Calculated properties

DFT-PBE run on In2CO in P3m1, Cl dopant on an O site (Cl_{O}), 1 in 9 finished: unit cell dimension a = 3.739 Å, lattice parameter c = 5.847 Å, average nearest-neighbor distance at the 4-coordinate dopant site = 2.723 Å, change in average atomic volume = 3.720 %
GFN1-xTB (tight binding) run on W2MoReS8 in Pmm2 (remark: doubtful: it relaxed to a cell whose proportions differ from the given one's by over 8%) finished: density of states within about 0.4 eV of the Fermi energy = 0.229 states/eV per atom
PET-OMAD-S (machine-learned potential) run on Sc4InAl2GaN8 in P2/m (remark: doubtful: the cell and its end members may not have kept one structure) finished: energy relative to the composition-weighted average of Sc4InAl3N8 and Sc4InGa3N8 in their P2/m forms = 0.723 meV atom⁻¹
DFT-PBE run on Fe6As2P in P-6 finished: density of states within about 0.4 eV of the Fermi energy = 0.970 states/eV per atom, electron spin polarization in an energy window around EF = -59.66 %, maximum local spin moment = 2.276 Bohr magnetons, energy relative to the composition-weighted average of Fe2P and Fe2As in their P-62m forms = 4.124 meV atom⁻¹
EAM (force field) run on TiMoAl6 in C2/m (remark: doubtful: it relaxed to a cell whose proportions differ from the given one's by over 8%) finished: VRH shear modulus G = 20.71 GPa, isotropic Young's modulus in the Voigt–Reuss–Hill (VRH) scheme = 54.72 GPa
HSE06@PBE run on Mo4Se5S3 in Cm, nanosheet, 2 layers (remark: doubtful) finished: ionisation energy = 5.19 eV
DFT (LDA) run on calcium subnitride (11-20) surface in R-3m, 7.1 Å film (remark: doubtful: it includes the strain energy of another functional's geometry) finished: surface energy per unit area = 0.89 J/m^2
DFT-PBE run on GeSi2N4 in Cc, Bi dopant on a Ge site (Bi_{Ge}), 1 in 4 finished: unit cell dimension a = 6.647 Å, b lattice parameter = 9.606 Å, lattice parameter c = 5.789 Å, average nearest-neighbor distance at the 4-coordinate dopant site = 2.173 Å, change in average atomic volume = 5.028 %
DFT-PBE run on Al5Sb2P2As in C2 finished: directionally averaged hole effective mass (harmonic mean) = 0.264 m_e, energy relative to the composition-weighted average of Al5P4As and Al5Sb4As in their I-4 forms = 28.11 meV atom⁻¹
CHGNet 0.3.0 (machine-learned potential) run on NiFe (100) surface in C2/m, 16.4 Å film finished: surface energy per unit area = 1.10 J/m^2
DFT-PBE run on NbMo in P2/m, (100) surface, 6.5 Å film (remark: doubtful: it includes the strain energy of another functional's geometry) finished: surface energy per unit area = 2.89 J/m^2
DFT-PBE run on Sc4InN5 in I4/mmm, Zn substituting for In, 1 in 5 (remark: doubtful) finished: net spin magnetic moment per cell = 0.479 Bohr magnetons, maximum local spin moment = 0.065 Bohr magnetons
DFT-PBEsol run on CsNaH2O2 in Pm, neutral interstitial Na (Na_{i}), 48-atom cell, from the pure elements (remark: doubtful: it includes the strain energy of another functional's geometry) finished: energy of formation = 0.25 eV
r2SCAN+D4 run on BiSbTe3 in R3m, nanosheet, 2 layers finished: electron effective mass = 0.11 m_e
PET-OMat-S (machine-learned potential) run on Ga2AlAsSb2 (100) surface in Imm2, 6.4 Å film finished: surface energy per unit area = 0.53 J/m^2
PBE0+D4 run on indium gallium zinc oxide (11-20) surface in R3m, 6.7 Å film finished: ionisation energy = 7.72 eV